compound	space group	system	functional	remark	result
Ge-Si bond oxidation in an aqueous medium with H2O2 as the oxidizing agent (SiGe represented by a Ge(OH)3-SiH3 cluster)	-	3 further explicit waters, etchant at 1 mol/L, multistep oxidation	LC-ωPBE-D3(BJ)/SMD//B3LYP-D4	this method missed its lab check	Gibbs energy of the third intermediate relative to the separated reactants (with the bond broken and nothing in its place, 25 °C) 52.4 kJ/mol; Gibbs energy of the fourth intermediate relative to the separated reactants (with the bond broken and nothing in its place, 25 °C) 6.4 kJ/mol; Gibbs energy of the fifth transition state relative to the separated reactants (Ge-O forms, O-O breaks and H transfer, 25 °C) 118.6 kJ/mol; G(product complex) − G(separated reactants) at 25 °C -421.0 kJ mol⁻¹
N out-diffusion at the Ir(111) surface	-	the most weakly bound atom of an adsorbed layer of 10.3 N atoms/nm² (6 per cell), with the others left on the surface, from its most stable site up to 2.15 Å deep to that on the surface	BEEF-vdW + harmonic transition-state theory on rescaled rev-vdW-DF2 geometries and vibrations	not checked against measurements	log₁₀ rate constant (s⁻¹) at 200 °C -5.3; log₁₀ rate constant (s⁻¹) at 300 °C -2.1; log₁₀ rate constant (s⁻¹) at 400 °C 0.2
Si (elemental silicon)	-	carbon–indium defect pair (C_i–In_Si), charge 0, spin 1/2, about Cs symmetry, nucleus: Si with 1 C at 1.81 Å and 3 Si at 2.33 to 2.39 Å, 1.81 Å from the atom with the most spin	HSE	sensitive to the k-mesh; rough, as it's sensitive to the k-mesh; the isotropic part lacks core polarization	²⁹Si principal hyperfine coupling constant (smallest in magnitude) 27.4 MHz; middle principal silicon-29 HFC value by magnitude 28.9 MHz; largest-magnitude principal value of the ²⁹Si hyperfine tensor 31.4 MHz
α-cristobalite SiO2(101) with 4.9 single silanols per nm²	-	reaction O-SiMe3* + H → O-SiMe2* + CH4 (ligand's removal by a hydrogen atom; following O-H* + SiMe3(NMe2) → O-SiMe3* + HNMe2; the grafted Si is bonded to one O of the surface), 1.63 nm² cell	ωB97M-V//r2SCAN+rVV10	not checked against measurements	reactant adsorption energy (negative if bound) 0.00 eV; reaction energy from separated reactants to separated products -0.40 eV; E_rxn with the gaseous product still adsorbed, relative to the separated reactants -0.63 eV; desorption energy of the volatile product 0.22 eV
MgO	Fm-3m	P on O's site, charge +1, spin 1, about D3d symmetry	DD-PBE0 on HSE06 geometries	such values missed their lab check; not corrected for spin contamination	axial ZFS D_SS from the spin-spin interaction alone 8577 MHz; magnitude of the zero-field splitting parameter E (spin-spin contribution only) 0.00 MHz
polar orthorhombic hafnium(IV) oxide	Pca21, No. 29	iron in an interstitial position (Fe_i), in the lowest form on its migration path	r²SCAN	not checked against measurements	relaxation volume of the defect with charge 0 10.2 Å3
a-InGaZnO4 at a low density of 5.53 g/cm³	-	O atom (bonded to 3 In and 1 Ga; 3.63 Å from the defect) at an O vacancy (charge +2; the missing O was bonded to 3 In and 1 Ga; nearest metals Ga at 2.1 Å, In at 2.3 Å, In at 2.6 Å, In at 2.6 Å and Ga at 3.3 Å)	r²SCAN	not checked against measurements; a learned potential made the glass; includes a lasting rearrangement of the glass; without the cell's charged background, about 0.2 eV higher per unit of positive charge; with the core hole its sign may differ	O 1s binding energy shift in the initial-state approximation, relative to the O mean in the pristine film 0.10 eV; initial-state oxygen 1s core-electron binding energy minus that of the same atom without the defect 0.19 eV
F in place of one Ni atom 4.2 Å below the Al/Ni-terminated NiAl(110) surface	-	-	RPBE on rescaled rev-vdW-DF2 geometries	the same calculation in rev-vdW-DF2 missed its lab check on pure metals	energy to replace nickel with fluorine, using ferromagnetic solid nickel and gas-phase HF minus ½ H2 as reservoirs 2.09 eV
reaction Me-amd* + O* → CH3NC(CH3)NCH2* + OH* on Ru(0001)	-	Me-amd: N,N'-dimethylacetamidinate	r2SCAN+rVV10//rev-vdW-DF2	not checked against measurements	reaction energy E_rxn, non-interacting separate adsorbates 0.38 eV
amorphous In-Ga-O with In:Ga = 1:5	-	O vacancy holding two H (charge +1; as two H on metals; the missing O was bonded to 1 In and 3 Ga; nearest metals Ga at 2.1 Å, Ga at 2.3 Å, In at 2.3 Å, Ga at 2.9 Å and In at 3.6 Å)	HSE	not checked against measurements; a learned potential made the glass; the structure isn't a minimum in HSE06	energy relative to the average of the two neighboring charge states (positive if this form is never stable) 1.83 eV
bare tungsten(110)	-	reaction [C5H4N]* + Mo(NtBu)2(NMe2)2 → NMe2* + [C5H4N]Mo(NtBu)2(NMe2)* (Mo(NtBu)2(NMe2)2 = bis(tert-butylimido)bis(dimethylamido)molybdenum) at a full inhibitor layer of pyridine (bound by pyridine → C5H4N* + ½ H2; 4.7 per nm²), less one molecule per cell,, 1.48 nm² cell, gas at 10 Pa	transition-state theory on r2SCAN+rVV10	not checked against measurements; the product can fall back, so it assumes a further step that takes 1 s; with estimated vibrations	log10 of the net rate per site in s⁻¹ at 150 °C, ignoring competing reactions -23.8; log10 of the net rate per site in s⁻¹ at 250 °C, ignoring competing reactions -23.0; log10 of the net rate per site in s⁻¹ at 350 °C, ignoring competing reactions -22.4
gas-phase dissociative electron attachment e⁻ + AlMe2Br → AlMeBr + CH3⁻	-	-	B2GP-PLYP-D3(BJ)//ωB97X-D3(BJ)	not checked against measurements	minimum energy thermochemically required for the reaction at 0 K 3.48 eV